Calculated properties

Compound; Symmetry; Case; Theory; Remark; Result
monoclinic zirconium(IV) oxide; -; Sn atom occupying a Zr lattice site, charge -1, spin 1/2, about C1 symmetry, nucleus: O with 3 Zr at 2.11 to 2.23 Å and 1 Sn at 2.37 Å, 2.37 Å from the atom with the most spin; hybrid DFT (HSE06); this charge is never the stable one; "¹⁷O A-tensor eigenvalue of smallest magnitude -49.6 MHz; ¹⁷O A-tensor eigenvalue of intermediate magnitude -49.8 MHz; ¹⁷O HFC principal value A_ii (greatest in magnitude) -64.9 MHz; core-polarization contribution to the ¹⁷O isotropic hyperfine coupling constant 3.11 MHz"
diamond (carbon); -; substitutional Sc, total magnetization (μB): 1 for q = 0, 0 for q = -1; hybrid DFT (HSE06); such values missed their lab check; free-to-bound emission linewidth at 0 K (electron capture in charge state 0) 0.21 eV
GeSe2 (amorphous); -; reaction Ge-Se + NH3 → Ge-NH2 + H-Se of one molecule with one Ge-Se bond, local geometry of one site selected for a low transition state: Ge–Se 2.4 Å, Ge–Se–Ge 79°, 4 Se nearest neighbours at the attacked Ge, 2 Ge at the leaving Se; r²SCAN+rVV10; "a learned potential made the glass; a higher saddle may lie on the way"; zero-point energy (ZPE) contribution to the transition state energy, referenced to the isolated molecule and the empty glass -0.05 eV
amorphous InGaZnO4 with 6.9 OH per nm²; -; band of the antisymmetric deformation of CH3 bonded to Ga (4 modes per cell) at the reacting site before the step O-GaMe2* + H2O → O-GaMe(OH)* + CH4 (earlier: GaMe3 binds at O-H and loses Me as CH4), 1.2 nm² cell; r²SCAN+rVV10; "such values missed their lab check in r2SCAN+rVV10; one small patch, and a learned potential made the glass"; "mean harmonic wavenumber weighted by IR intensity 1446 1/cm; harmonic freq. (deuterated, H → D) 1045 1/cm"
thermal ALD of TiSi2 on Si/Ti-terminated C54-TiSi2(131) (axes a < b < c) from Ti(N(CH3)2)2Cl2, then SiH2Cl2; -; doses: 10 Pa for 2 s then 100 Pa for 10 s, with 5 s purges; a mean-field microkinetic model on rev-vdW-DF2 (worse than guessing on published processes); "this model missed its lab check; growth from the precursor alone may be false; the model has no sink for the precursor's carbon, so any that stays limits growth; some by-products' volatility is assumed; saturation is unsure, as dense layers rebuild the surface; no growth of TiSi2, with solid SiC favoured; that may be false, as this functional puts deposition too far uphill"; "net Si gain per ALD cycle at a substrate temperature of 100 °C 0.00 atoms/nm²; net Ti gain per ALD cycle at a substrate temperature of 100 °C 0.00 atoms/nm²"
Pt(CH2)(CH3)(CO)2 + HCl abstraction channel of the gas-phase Cl + Pt(CH3)2(CO)2 reaction; -; -; transition-state theory with Eckart tunneling on CCSD(T)//ωB97X-D3(BJ); "not checked against measurements; overstated, as the saddle lies below the reactants; its basis overbinds saddles with such heavy atoms, so the barrier is probably too low"; "log10 k_HPL at 100 °C (k in cm³/molecule/s) -9.6; log10 k_HPL at 200 °C (k in cm³/molecule/s) -9.8; log10 k_HPL at 300 °C (k in cm³/molecule/s) -10.1; log10 k_HPL at 400 °C (k in cm³/molecule/s) -10.3"
m-hafnium(IV) oxide; -; Si–vacancy complex (Si(Hf)–V(O)), O sublattice position coordinated by 3 Hf atoms, mean separation 2.08 Å, total spin magnetization 0 μB (charge state -2), 1 μB (charge state -3), metastable state of the -3 defect; DFT (r2SCAN); "a lower electronic state was found; it has rearranged away from the named sites; one charge is never the lowest (negative U); from an extrapolated curve; such barriers missed their lab check, and real ones can be far lower"; ΔE_b for e⁻ capture (Marcus), initial charge state -2 0.22 eV
reaction cyclo[CH(Si)CHCHCHCH]* → (Cp)* + Si* on Ni/Si-terminated NiSi(010) (axes b < a < c); -; -; r²SCAN+rVV10//rev-vdW-DF2; the same calculation in rev-vdW-DF2 missed its lab check; activation barrier relative to the adsorbed reactant 0.60 eV
tantalum aluminum carbide (Ta2AlC); P6_3/mmc, no. 194; Bi atom occupying a Ta lattice site; DFT (r2SCAN); not checked against measurements; solution energy of Bi relative to bulk Bi and bulk Ta 5.24 eV
an O vacancy near the interface of HfO2 on GaAs(110); -; 0.8 Å into the amorphous HfO2 from interface 1, the upper (110) face of GaAs against HfO2, at a site bonded to 1 Ga + 2 Hf; hybrid DFT (HSE06); one site in one model; "total spin magnetization in charge state 0 0.00 Bohr magnetons; d_min(Ga-Hf) across the vacancy, q = 0 3.13 angstrom"
the gas-phase ligand exchange In(CH3)3 + Si(CH3)3(N(CH3)2) → In(N(CH3)2)(CH3)2 + Si(CH3)4; -; -; ωB97M-V//ωB97X-D3(BJ); -; "Eckart tunneling correction factor for the highest transition state at 100 °C 1; Eckart tunneling correction factor for the highest transition state at 200 °C 1; Eckart tunneling correction factor for the highest transition state at 300 °C 1; Eckart tunneling correction factor for the highest transition state at 400 °C 1"
rutile SnO2; P42/mnm; Nb on Sn's site next to a vacancy of Sn, in its lowest form at each charge; DD-r²SCAN; not checked against measurements; "defect relaxation volume in charge state -3 at E_F = E_VBM 7.7 Å³; relaxation volume (charge state -3, electron reservoir at the CBM) -18.2 Å³; dE_f/dε_∥ ((001) biaxial strain, tension positive, charge state -3, E_F = E_VBM) -206 meV/%; formation energy change per unit tensile strain under [100] uniaxial stress, q = -3, E_F at the valence band maximum -41 meV/%"